Simulation summary

## C24H12B2N4S4 [P-1], at p = 2 GPa
vdW-DF3-opt1 results
calculated direct band gap: 0.563 eV